Computed values

r2SCAN+rVV10 run on m-ZrO2(-111) fluorinated to 18.0 F per nm², reaction Zr(OiPr)3* + F* → Zr vacancy + ZrF(OiPr)3(g) at a top Zr atom (originally bonded to 6 F; already out on the surface, 6.4 Å from its lattice site), rebuilt surface structure, A_cell = 1.33 nm² (remark: not checked against measurements; includes a rearrangement of the surface; the surface has many rebuilt forms, and lower ones may exist; the surface is metastable, as it has a lower form) finished: desorption energy of the etch product = 3.78 eV
ωB97M-V//r2SCAN+rVV10 run on β-ZrF4 (100) facet, reaction Zr(DME)* + 4 F* → Zr vacancy + ZrF4(DME)(g) (DME = 1,2-dimethoxyethane) at a top Zr atom (originally bonded to 6 F), A = 1.54 nm² per surface cell (remark: not checked against measurements) finished: desorption energy of the etch product = 3.95 eV